Computed values

Ag2MgSiTe4 (Pmn21) was studied in hybrid DFT (HSE06), where its calculated direct gap Eg^dir equals 1.52 eV.
Within r2SCAN+rVV10, triclinic (OF2)(SF6) (P1) is found to have a decomposition energy ΔEd (compound minus competing phases) of 30 meV atom⁻¹.
Within r2SCAN+rVV10, orthorhombic Rb2SnCl2F2 (Pnma) is found to have a density ρ of 3.57 g/cm3 and an energy of cohesion of 3.72 eV per atom.
Li6BP(PO4)2 (Imm2) was studied in hybrid DFT (HSE06), where its calculated direct gap Eg^dir equals 1.25 eV.
cubic Y2Ge2O7 (Fd-3m) (temperature: 300, mass of: Y, mass: 114.8) was studied in Boltzmann equation in PET-MAD, on a structure that the potential relaxed and DFT didn't, with Y's mass set to 114.8, where its wave-like tunneling fraction of κL at 300 K from the Boltzmann transport equation with a machine learning potential and one element's atomic mass altered equals 8.62 %, its four-phonon scattering fraction for heat-carrying phonons at 300 K (BTE, MLIP, one element's mass changed) equals 13.3 %, its phonon MFP at 50% κL accumulation at 300 K from the MLIP-based BTE with the atomic mass of one element modified equals 50.1 nm, its κL along a at 300 K (MLIP + BTE, one element's mass changed) equals 7.70 W/(m K), its κph,b (300 K, BTE with an ML potential, modified mass for one atomic species) equals 7.70 W/(m K) and its c-axis lattice thermal conductivity κl at T = 300 K from Boltzmann transport with a machine-learning force field (MLFF) and a modified mass for one atomic species equals 7.70 W/(m K).
hexagonal MnOs3B8 (P6_3/mmc) was studied in DFT-PBEsol, where its square-wire resistivity ρ (w = 8 nm, T = 300 K) equals 12.7 μΩ cm.
Within Ziman's formula (on r2SCAN's electron-phonon coupling, with PBEsol's spin-orbit correction), ScHfB4 (P6/mmm) (spin-orbit: if heavy) is found to have a temperature coefficient of the phonon-limited resistivity at 300 K (r2SCAN, with any spin-orbit correction) of 0.541 % per K.
Within DD-r2SCANH with spin-orbit coupling, CdRh2S4 (Fd-3m) is found to have a DD-r2SCANH minimum direct gap minus fundamental gap of 0.08 eV.
Within DFT (r2SCAN), trigonal CaMg2N2 (P-3m1) (temperature: 300) is found to have a lattice thermal conductivity along the most conductive direction at 300 K (BTE, r2SCAN) of 16.74 W/(m K), a direction-averaged phonon thermal conductivity of the isotopically pure crystal at 300 K from the Boltzmann transport equation with r2SCAN of 16.04 W/(m K), a 4-phonon to total scattering rate ratio for heat-carrying modes (phonon BTE, r2SCAN, 300 K) of 6.3 %, a MFP below which phonons contribute 50% of κ_lat at 300 K (r²SCAN, BTE) of 27.0 nm, a κph,a (300 K, r2SCAN BTE) of 16.74 W/(m K) and a b-axis κl at T = 300 K obtained by solving the BTE with the r²SCAN functional of 16.74 W/(m K).
Within DFT (r2SCAN), monoclinic Be5Al6O14 (P2_1) is found to have a calculated band-gap energy of 5.75 eV.
Within r2SCAN+rVV10, for the best-conducting or the mean polarisation, monoclinic BiTeSe3 (P2_1/m) (remark: above a zero of ε1 at 0.53 eV that is too damped to count) is found to have a lowest plasmon energy (best-conducting or mean polarization) of 16.63 eV.
monoclinic CsMnGaF7 (C2) was studied in r2SCANh, where its calculated direct gap Eg^dir equals 2.85 eV, its density ρ equals 4.38 g/cm3 and its decomposition energy ΔEd (compound minus competing phases) equals 20 meV atom⁻¹.